FeRhPd (110) [P4/nmm] (thickness t = 3.8 Å) was studied in HSE06 hybrid DFT, where its electron work function equals 4.5 eV.
Within r2SCAN meta-GGA, Zr substituting for Sc in YSc2N3 [P-3m1] (1 in 8) is found to have an a of 3.283 Å, a lattice parameter c of 8.053 Å, an average distance from the impurity site to the 6 nearest atoms of 2.268 Å and a relative change in volume per atom of 0.073 %.
Within HISS, a neutral ruthenium antisite on the gallium site (5-fold site) in LaRuNiGa2 [P4/nmm] (supercell of 30 atoms) is found to have a density of states within about 0.4 eV of the Fermi energy of 0.451 states/eV per atom.
Mg2CdZn2Se5 (11-20) [R3m] (thickness t = 8.2 Å) was studied in r²SCAN+D3(BJ)-ATM, where its electron affinity equals 3.6 eV.
A (110) film of PtSi (about 8 Å thick) was studied in HISS, where its electron work function equals 5.0 eV.
A neutral vacant nitrogen site (site 6 of 6) in ordered Sc0.75Al0.25N [P2/m] (relative to the pure elements, supercell of 32 atoms) was studied in DFT-LDA (remark: doubtful: it includes the strain energy of another functional's geometry), where its ΔEf equals 4.5 eV.
Within r2SCAN meta-GGA, Se substituting for Sb in ThRhSb [F-43m] (1 in 8) is found to have a substitution energy of 0.2 eV.
Within GGA-PBEsol, the (010) surface of Sc3NiCu2 [Cmmm] (13.4 Å film) is found to have a theoretical band gap of 0.0 eV.